r²SCAN+rVV10 run on Rb13Ir26Sb26O (I4/m, #87), no spin finished: formation energy = -0.36 eV per atom